orthorhombic copper(I) selenide (space group Pca21), wavelength: 980, thickness: 1500, diameter: 20, bias: 2, gap: HSE06, bands: hse06, electron mobility: 400; AMSET (on HSE06's bands) (remark: with an input set by hand); mobility of holes in the photodiode: 145.0 cm²/(V s)